DFT results

Q: What does r²SCAN shifted to the HSE06 gap give for Cs5IO6 [#12]?
A: The onset of direct absorption at 1 per μm is 3.97 eV, the calculated onset above band gap is 0.87 eV, the onset of direct absorption at 10 per μm is 4.89 eV, the direct absorption at 589 nm is 0.00 per μm and the efficiency of an ideal solar cell 0.5 μm thick by direct absorption is 0.3 %.

Task: estimate the DFT-r2SCAN result for Au-197 Moessbauer spectrometry of Zr6RhAu [#200].
Answer: quadrupole splitting (Au) 0.00 mm/s

Task: estimate the DFT-r2SCAN result for MgGa2O4 [Cm].
Answer: gap slope with pressure 40.8 meV/GPa, calculated gap slope with log volume -7.80 eV, calculated least direct gap slope with log volume -7.78 eV and hydrostatic bulk modulus 191 GPa
Experimentally, MgGa2O4 (spinel, Fd-3m) has a bulk modulus of 192 GPa (derived from measured elastic constants).

Q: What does DFT-HSE06 give for BeSe [#136]?
A: The calculated band gap is 3.73 eV.
When BeSe (F-43m) is measured, the band gap is 4.0 eV.

Task: estimate the r²SCAN shifted to the HSE06 gap result for Al2Si2O7 [C2/c].
Answer: onset of direct absorption at 1 per μm 7.63 eV, calculated onset above band gap 0.44 eV, onset of direct absorption at 10 per μm 8.79 eV, direct absorption at 589 nm 0.00 per μm and efficiency of an ideal solar cell 0.5 μm thick by direct absorption 0.0 %

Q: What does DFT-r2SCAN give for the 99Ru Mössbauer spectrum of Zr3Ru4Ga [P4/mmm]?
A: The mean isomer shift against Ru metal is -0.21 mm/s.

Task: estimate the r²SCAN+U result for Na3TbMo2O6 [C2/m].
Answer: electron density of states mass 0.44 m_e, effective density of conduction states at 300 K 7.3e+18 per cm³, distance to the next conduction band of its spin 0.52 eV, hole mass 4.3 m_e, hole density of states mass 6.1 m_e and effective density of valence states at 300 K 3.7e+20 per cm³

Task: estimate the DFT-r2SCAN result for AgBiGe2O6 [#15].
Answer: field gradient Vzz (Ag) -14.2 ×10²¹ V/m², field gradient's asymmetry (Ag) 0.40, field gradient Vzz (Bi) 8.61 ×10²¹ V/m², field gradient's asymmetry (Bi) 0.51, quadrupole coupling size (Bi) 87.9 MHz and highest NQR line (Bi) 14.3 MHz

Q: What does r²SCAN+rVV10 shifted to the HSE06 gap give for CdSb6S8I4 [#2]?
A: The calculated onset above band gap is 0.32 eV, the onset of direct absorption at 10 per μm is 2.74 eV, the direct absorption at 589 nm is 0.00 per μm and the efficiency of an ideal solar cell 0.5 μm thick by direct absorption is 12.0 %.

Q: What does r²SCAN+rVV10 give for K4YNp3S8 [#166]?
A: The mean Bader charge (K) is 0.80 e, the mean Bader charge (Y) is 2.02 e, the mean Bader charge (Np) is 1.88 e and the mean Bader charge (S) is -1.36 e.

Q: What does r²SCAN+U give for Mg2CrO4 [C2/c]?
A: The elastic constant (C11) is 227 GPa, the elastic constant (C12) is 132 GPa, the elastic constant (C13) is 134 GPa, the elastic constant (C22) is 232 GPa, the elastic constant (C23) is 130 GPa and the elastic constant (C33) is 232 GPa.

Task: estimate the DFT-r2SCAN result for La2Pd2Si [#15].
Answer: nearest neighbours (Pd–Si) 2.65 Å and nearest neighbours (La–Pd) 2.98 Å

Task: estimate the r²SCAN+rVV10 shifted to the HSE06 gap result for TlPrIn2I6 [#146].
Answer: refractive index at long wavelengths 2.25, electronic permittivity 5.05, refractive index at 589 nm 2.42, birefringence at long wavelengths 0.080, birefringence at 589 nm 0.122 and Abbe number 8.1

Q: What does r²SCAN+U give for BaCoO2Br [#63]?
A: The quadrupole coupling size (Co) is 147 MHz, the highest NQR line (Co) is 31.4 MHz, the field gradient Vzz (O) is -2.83 ×10²¹ V/m², the field gradient's asymmetry (O) is 0.85, the quadrupole coupling size (O) is 1.75 MHz and the highest NQR line (O) is 0.475 MHz.

Task: estimate the r²SCAN+rVV10 result for La4BiSb2Se [#10].
Answer: plasma frequency 3.09 eV, rms Fermi velocity 6.47 ×10⁵ m/s, resistivity times mean free path 33.3 ×10⁻¹⁶ Ω m², lowest plasma frequency 3.06 eV, highest plasma frequency 3.12 eV and resistivity times mean free path along best axis 32.7 ×10⁻¹⁶ Ω m²

Task: estimate the r²SCAN+U result for CeHg2In3Br6 [C2/m].
Answer: sizes of spin moments (with spin-orbit coupling, Ce) 1.00 μB and net spin moment (with spin-orbit coupling) 0.99 μB per formula unit